Q: What does PBEsol on HSE06 bands+SOC give for Li2ZrN2 (lithium zirconium nitride) in P-3m1 (biaxial ε_∥ = -1.6%, (0001) plane) (remark: doubtful)?
A: The electron mobility perpendicular to the strained plane at 300 K is 21.80 cm²/Vs.

Task: estimate the PBEsol on HSE06 bands+SOC result for GeC in R-3m (-2.4% biaxial strain in the (0001) plane) (remark: doubtful).
Answer: electron mobility perpendicular to the strained plane at 300 K 762.0 cm²/Vs, μ_p at 300 K (isotropic average) 566.4 cm²/Vs, in-plane averaged hole mobility μ_h (strained plane, T = 300 K) 798.6 cm²/Vs and hole mobility μ_h normal to the plane of strain at 300 K 101.9 cm²/Vs

Q: What does PBEsol on HSE06 bands+SOC give for Be2C in Fm-3m (+1.6% biaxial strain in the (001) plane) (remark: doubtful)?
A: The electron mobility perpendicular to the strained plane at 300 K is 960.9 cm²/Vs.